Simulation summary

MgWRh2(1 1 0) surface (#123), t_film = 10.1 Å / DFT (r2SCAN) / density of states within about 0.2 eV of the Fermi energy: 0.579 states/eV per atom
PdAgSn4 (P4/mmm), (101) surface, 11.4 Å film / DFT (r2SCAN) (remark: doubtful) / density of states within about 0.2 eV of the Fermi energy: 0.430 states/eV per atom
Ni3AuSb8(0001) surface (#148), t_film = 7.3 Å / BEEF-vdW / density of states within about 0.2 eV of the Fermi energy: 0.825 states/eV per atom
CaGa4(1 0 0) surface (#139), t_film = 6.5 Å / DFT (LDA) / density of states within about 0.2 eV of the Fermi energy: 0.580 states/eV per atom